Calculated properties

Be2Mg5ZnS8 [No. 5]; MACE-MPA-0 (machine-learned potential); isotropic aggregate VS 3.287 km s⁻¹; θD from the mean sound velocity 401.8 K
Ti2TaIr(110) slab [No. 123], 4.4 Å slab; v2-sregTM; workfunction 4.4 eV
In5Ga3P6As2 [No. 6], neutral P vacancy (site 1 of 6), 32-site supercell, all Δμ = 0 relative to the elemental phases; r²SCAN+D3(BJ); E_form 2.5 eV
half-Heusler ZrRuSb(110) slab, 15.5 Å slab; DFT-r2SCAN; electronic density of states near the Fermi level (within about 0.2 eV) 1.035 states/eV per atom
CuIrS2 [P21/m], (110) surface, 12.2 Å film; HSE12; ionization energy 6.1 eV
orthorhombic tin(II) selenide [No. 62]; rev-vdW-DF2; electron band mass 0.16 m_e
Fr2MgF4 [No. 139]; DFT-PBEsol; mh* (harmonic average over directions) 1.937 m_e; isotropic shear modulus μ (Hill approximation) 15.87 GPa; isotropic Young's modulus in the Voigt–Reuss–Hill (VRH) scheme 40.64 GPa; single-crystal elastic constant C11 63.31 GPa; single-crystal elastic constant C12 31.06 GPa
CoSn8 [No. 157], neutral Sn vacancy (next to 1 Co and 8 Sn), supercell size: 27 atoms, chemical potential limit: Co-rich; vdW-DF (remark: doubtful: it includes the strain energy of another functional's geometry); E_form -0.2 eV
NiAgCu2In2(11-20) slab [No. 156], 4.4 Å slab; DFT-PBEsol; workfunction 4.3 eV
MgPdO3 [R-3]; TM; atomic volume 11 Å³ per atom
Ba2SrCaSe3S [No. 6]; r²SCAN-L; mh* (harmonic average over directions) 0.547 m_e
TiCoNiZn [No. 216], Pd incorporated on the Co sublattice, 1 out of 8; DFT-r2SCAN; electronic density of states near the Fermi level (within about 0.4 eV) 0.453 states/eV per atom; degree of spin polarisation around EF 40.51 %